Computed values

When the reaction O-H* + MoCp2H2 → O-MoH2(C5H5)* + CpH (MoCp2H2 = bis(cyclopentadienyl)dihydridomolybdenum) on methylated a-SiO2 (SiOCH model) with 2.8 Si-CH3 and 1.4 OH per nm² (in-plane cell area 1.45 nm²) is calculated with r2SCAN+rVV10 (remark: one patch of a glass that a learned potential made; the slab may have a lower form), the Bader charge of the reacting O atom at the transition state is -1.58 e, the Bader charge of the reacting H atom at the transition state is 0.19 e and the Bader charge of the reacting Mo atom at the transition state is 1.48 e.